{"formula": "clean (100)-oriented TiN surface", "case": "reaction SiMe2(NMe2)2 → C6H17N2Si* + H* (by C-H scission, with the H going to the surface's N; SiMe2(NMe2)2 = bis(dimethylamino)dimethylsilane), cell footprint 1.16 nm²", "xc": "r2SCAN+rVV10", "net Bader charge of the reacting Ti atom at the TS [e]": 1.87, "net Bader charge of the reacting N atom at the TS [e]": -1.74, "net Bader charge of the reacting C atom at the TS [e]": -1.20, "net Bader charge of the reacting H atom at the TS [e]": 0.35}
{"formula": "bare anatase TiO2(101)", "case": "etch step CH3F(g) → CH3 (on 1 O) + F (on 1 Ti) (CH3F breaking its C-F bond), 1.16 nm² cell", "xc": "r2SCAN+rVV10", "Bader charge of the reacting Ti at the TS [e]": 2.37, "Bader charge of the reacting O at the TS [e]": -1.07, "Bader charge of the reacting C at the TS [e]": 0.20, "Bader charge of the reacting F at the TS [e]": -0.65}
{"formula": "clean C54-TiSi₂(001)", "case": "reaction RuCpEt(CO)2 → Ru(C5H5)(CO)2* + Et* (RuCpEt(CO)2 = dicarbonyl(cyclopentadienyl)(ethyl)ruthenium), cell footprint 1.57 nm²", "xc": "r2SCAN+rVV10", "remark": "the slab has a lower form", "net Bader charge of the reacting Ti atom at the TS [e]": 1.41, "net Bader charge of the reacting Ru atom at the TS [e]": 0.19, "net Bader charge of the reacting C atom at the TS [e]": -0.39}